Formula, Case, Theory, Remark, Thermochemical threshold energy at 0 K [eV]
gas-phase dissociative electron attachment e⁻ + GaMe3(NCMe) → GaMe2(NCMe)⁻ (as loosely held pieces) + CH3, NCMe: acetonitrile, PBE0-D3(BJ)//ωB97X-D3(BJ), not checked against measurements, 2.20
dissociative ionization of gaseous Ir(CO)3(NO) by electron impact to give Ir(CO)3 + NO⁺ + 2 e⁻, -, r²SCAN-D4//ωB97X-D3(BJ), not checked against measurements, 11.97
gas-phase dissociative ionization e⁻ + MoO2(OMe) → MoO2⁺ + OCH3 + 2 e⁻, -, r²SCAN-D4//ωB97X-D3(BJ), not checked against measurements, 12.99
gas-phase dissociative electron attachment e⁻ + SiCl2(NEt2) → SiCl2⁻ + NEt2, -, r²SCAN-D4//ωB97X-D3(BJ), not checked against measurements, 0.96
"dissociative electron ionisation of an isolated CH2SiH3 molecule giving neutral SiH3CH, H⁺ and 2 outgoing electrons", parent molecule: silylmethyl radical, CCSD(T)//ωB97X-D3(BJ), not checked against measurements, 17.99
dipolar dissociation (DD) channel e⁻ + SnF3(OH) → [OH]⁻ + [SnF3]⁺ + e⁻ (gas phase), -, r²SCAN-D4//ωB97X-D3(BJ), not checked against measurements, 12.05
dissociative electron attachment to gas-phase BF3 yielding F⁻ and BF2, -, CCSD(T)//ωB97X-D3(BJ), not checked against measurements, 3.98
gas-phase ion-pair formation e⁻ + Mo(O)MeCl → MoOCl⁺ + CH3⁻ + e⁻, -, B2GP-PLYP-D3(BJ)//ωB97X-D3(BJ), not checked against measurements, 11.06